Simulation summary

Within r²SCAN, CoMn (P4mm) is found to have a net spin moment of 0.26 μB/atom.
SnNb3 (P4/mmm) was studied in r²SCAN, where its net spin moment equals 0.00 μB/atom.
Within r²SCAN, AlSc2N (P63/mmc) is found to have a net spin moment of 0.00 μB/atom.
Be7ScY (R-3m) was studied in r²SCAN, where its net spin moment equals 0.00 μB/atom.
Within r²SCAN+rVV10, Hg3Cd4O6(OH)Cl (P21/c) is found to have a net spin moment of 0.00 μB/atom.
CO2P2F10 (R-3m) was studied in r²SCAN+rVV10, where its net spin moment equals 0.00 μB/atom.
Within r²SCAN, GaPt2Si (P21/m) is found to have a net spin moment of 0.00 μB/atom.
Within r²SCAN, PbCdMg14 (P-3m1) is found to have a net spin moment of 0.00 μB/atom.
Within r²SCAN+U, K3MoO5 (C2/c) is found to have a net spin moment of 0.11 μB/atom.
Ti4S5 (P63/mmc) was studied in r²SCAN+rVV10 (remark: the magnetic order is undecided), where its net spin moment equals 0.00 μB/atom.
W4OsZn3O16 (P2/c) was studied in r²SCAN+U, where its net spin moment equals 0.00 μB/atom.
Al2Zn3Ni6Ge3 (Ia-3) was studied in r²SCAN, where its net spin moment equals 0.00 μB/atom.
RbBa2YTe4 (Cmmm) was studied in r²SCAN+rVV10, where its net spin moment equals 0.00 μB/atom.
Within HSEsol, Ca2La2NiO7 (Pc) is found to have a net spin moment of 0.00 μB/atom.
Nb2Ta5Te (P4/nmm) was studied in r²SCAN, where its net spin moment equals 0.00 μB/atom.
Within GGA-PBEsol, YPd2Ga (P63/mmc) is found to have a net spin moment of 0.00 μB/atom.
Within r²SCAN, BaSrRu4As4 (P4/mmm) is found to have a net spin moment of 0.00 μB/atom.
Within r²SCAN+rVV10, Zr4Y5N8F2 (R-3m) is found to have a net spin moment of 0.00 μB/atom.
zinc-blende GaP was studied in r²SCAN, where its net spin moment equals 0.00 μB/atom.
SnGaCo4Mg3Ge3 (P4/nmm) was studied in r²SCAN, where its net spin moment equals 0.00 μB/atom.
ordered Hf0.5Ti0.5O2 (P-1) was studied in r²SCAN, where its net spin moment equals 0.00 μB/atom.
Within GGA-PBEsol, Ir9Si10 (P21/m) is found to have a net spin moment of 0.00 μB/atom.
Within r²SCAN, MoB (Pnma) is found to have a net spin moment of 0.00 μB/atom.
Hg4SrTeS4 (C2) was studied in r²SCAN+rVV10, where its net spin moment equals 0.00 μB/atom.
W7OsSr16O40 (P1) was studied in r²SCANh (remark: the magnetic order is undecided), where its net spin moment equals 0.03 μB/atom.
HfIBr2 (Pmmn) was studied in r²SCAN+rVV10, where its net spin moment equals 0.00 μB/atom.
InCa4TlLi2O8 (P2) was studied in r²SCAN+rVV10, where its net spin moment equals 0.00 μB/atom.
NbHf5S8 (Pm) was studied in r²SCAN (remark: the magnetic order is undecided), where its net spin moment equals 0.01 μB/atom.
In4ZnCdSe8 (F-43m) was studied in r²SCAN+rVV10, where its net spin moment equals 0.00 μB/atom.
Within r²SCANh, V3Be3Li4O12Cl (P-43n) is found to have a net spin moment of 0.00 μB/atom.
Ni2WVB2 (Cm) was studied in r²SCAN, where its net spin moment equals 0.00 μB/atom.
InYN2 (Pna21) was studied in HSE, where its net spin moment equals 0.00 μB/atom.